Simulation summary

Formula	Case	Functional	Remark	Result
amorphous SiO2 with 4.1 OH/nm²	reaction O-H* + Mo(PhEt)2 → O-Mo(PhEt)(PhEt·H)* (Mo(PhEt)2 = bis(ethylbenzene)molybdenum) at a full inhibitor layer of acetic acid (bound by AcOH + OH* → C2H3O2* + H2O; 3.4 per nm²), less one molecule per cell,, 1.45 nm² cell, gas at 10 Pa	transition-state theory on optB88-vdW//r2SCAN+rVV10	not checked against measurements; a structure isn't fully relaxed; an unconfirmed saddle; one patch of a glass that a learned potential made; the slab has a lower form; with estimated vibrations	lg(k/s⁻¹) for the reaction starting from the adsorbed state, 250 °C -5.1
an adlayer of Me-amd on Ru(0001)	1.59 nm² cell, Me-amd: N,N'-dimethylacetamidinate	rev-vdW-DF2	a forced packing, past saturation	Φ at 4.4 adsorbates per nm² 2.68 eV; q_Bader per adsorbate (average, 4.4 nm⁻²) -0.47 e